Computed values

Formula & Space group & Case & Method & Remark & Result \\
\hline
Ca$_{5}$P$_{3}$(010) & Cmcm & - & r²SCAN+rVV10 & - & specific surface energy 0.57 J m-2 \\
Ni2CuC2 & P-3m1 & - & DFT (r2SCAN) & the magnetic order is undecided & net magnetic moment μ 0.29 μ_B/atom \\
Ba3SrTi2Re2O12 & Pn-3m & - & DFT (r2SCAN) & - & enthalpy of formation -2.88 eV atom⁻¹ \\
CaAg$_{4}$O$_{3}$ & P$\bar{1}$ & - & DFT (r2SCAN) & - & enthalpy of formation -0.86 eV atom⁻¹ \\
Ba$_{6}$Ni$_{3}$Sc$_{2}$IrO$_{18}$ & R$\bar{3}$m & - & r²SCAN+U & - & enthalpy of formation -2.38 eV atom⁻¹ \\
V3Te2Se & Pmmn & - & r²SCAN+rVV10 & - & enthalpy of formation -0.76 eV atom⁻¹ \\
TiNb5Mn9Sn4Ge & I-4 & - & DFT (r2SCAN) & - & shear modulus G 48 GPa; elastic modulus 127 GPa \\
Sn4Ge & Imma & (013) surface & DFT (r2SCAN) & - & workfunction 4.45 eV \\